DFT-HSE06 gives Fr2AsOCl4F in I4mm (-0.8% uniaxial strain along [001]) a calculated E_g (direct) of 3.571 eV.
DFT-HSE06 predicts that Cu2GaAl2 in P-3m1, #164 has an enthalpy of formation of -0.13 eV per atom.